PdGa4 [Im-3m, cubic]; r2SCAN; net magnetic moment: 0.00 μB per atom
Ge(110) covered with 1 atomic planes of ZnSe and topped with Ti; our DFT code (LDA); electron barrier: 1.08 eV; log10 of the density of mid-gap states: 14.55 per eV and cm²; pinning slope S: 0.14
VZn3 [Pm-3m, cubic]; PBE; density: 7.34 g/cm³; energy above competing phases: -22 meV/atom; cohesive energy: 2.23 eV/atom; states at Fermi level: 0.49 per eV per atom
beta-zirconium nitride bromide, (0001) face; HSE06, with the vacuum from r2SCAN+rVV10; ionisation energy by HSE06: 6.80 eV; electron affinity by HSE06 at the most stable face: 4.41 eV
C in a 10 nm thick Ga21In15N36 layer; VASP (PBE+U); level above the valence edge: 0.6839 eV; log10 of the SRH lifetime: -4.37 s
CrVSe2Cl2 [Pmm2]; r2SCAN+rVV10; formation energy: -1.20 eV per atom
Pt13Cu2Zn5 [P2/m, monoclinic]; r2SCAN; volume: 14.4 Å³ per atom
Tl2BeCl4 [Pnma, orthorhombic]; r2SCAN; formation energy: -1.44 eV per atom
1000 °C-grown Si with 10^19/cm³ Al doping; HSE with exchange set by host (25% Si, 33% Ge) (remark: in holes, at the solubility limit); log10 of the doping limit per cm³: 19.33
Er2MgCu2 [P4/mbm, tetragonal]; r2SCAN; density: 7.80 g/cm³; energy above competing phases: -17 meV/atom; states at Fermi level: 0.96 per eV per atom
Os3Pt/Os(0001) (T = 400 °C, p = 100 Pa); RPBE (remark: counted from water less hydrogen); energy of adsorbed O: -0.20 eV
Ge displaced from its lattice site in SiC at −2% strain; PBEsol Born-Oppenheimer dynamics; displacement threshold: 24.1 eV
+1.25%-strained GaSb; PBEsol; energy above the binaries: 0.0 meV per atom
Si: the Si(001) surface with 2 Cl and 1 Si added, structure 423d3a; our DFT code (PBEsol); energy from the start: 0.17 eV
calcium fluoroberyllate [I41/a, tetragonal]; r2SCAN+rVV10; density: 3.24 g/cm³; cohesive energy: 5.54 eV/atom
D023 ZrAl3 [I4/mmm]; r2SCAN; net magnetic moment: 0.00 μB per atom
4H-SiC crystal grown in hydrogen (10^−1 bar, 1725 °C, anion share 0.9) with Al incorporated at 10^19.5 cm⁻³; our DFT code (r2SCAN) (remark: hydrogen from H2 or its compound with the anion, whichever gives it the lower chemical potential); log10 of the holes per cm³: 18.75; acceptor level: 0.160 eV; log10 of the solubility per cm³: 20.19; supersaturation: -0.551 eV
PbGe3O6 [P-3, trigonal]; HSE06+D3; net magnetic moment: 0.00 μB per atom
Ni2B2O [I4/mmm, tetragonal]; PBE; net magnetic moment: 0.00 μB per atom
V8Pt [P-3m1, trigonal]; PBE; density: 8.19 g/cm³; energy above competing phases: 29 meV/atom; cohesive energy: 5.59 eV/atom; states at Fermi level: 1.09 per eV per atom
rock salt sodium hydride; r2SCAN; density: 1.45 g/cm³; energy above competing phases: -288 meV/atom; cohesive energy: 1.99 eV/atom [measured: density 1.36 g/cm³ (rock salt, X-ray density), cohesive energy 91.8 kcal/mol, or 1.99 eV per atom (298 K)]
BaRu4B4 [P42/n, tetragonal]; r2SCAN; formation energy: -0.29 eV per atom
CuNbS2 [P63mc, hexagonal]; r2SCAN; formation energy: -0.98 eV per atom
wolframite-type scandium tantalate; r2SCAN; density: 6.89 g/cm³; energy above competing phases: -72 meV/atom; cohesive energy: 7.35 eV/atom